crystal; system; method; remark; ΔBE(Zr 3d) vs. the interior mean of defect-free amorphous Hf0.5Zr0.5O2 [eV]; initial-state contribution to the Zr 3d core-level shift relative to the mean line position inside defect-free amorphous Hf0.5Zr0.5O2 [eV]; Zr 3d CLS, screening part (ref. mean line inside defect-free a-Hf0.5Zr0.5O2) [eV]
all-amorphous Hf0.5Zr0.5O2-on-SiO2 stack; "Zr atom (bonded to 5 O at 2.01 to 2.33 Å and 1 Hf at 3.63 Å; 1.9 Å from the defect's centre; 3.7 Å into the amorphous Hf0.5Zr0.5O2 from the interface) at an O vacancy (charge 0; 2.7 Å into the amorphous Hf0.5Zr0.5O2 from the interface) in a stack"; PBEsol ΔSCF on HSE06 geometries; "atoms' shifts narrowly missed their lab check; one small model of the interface"; -0.80; -0.18; -0.62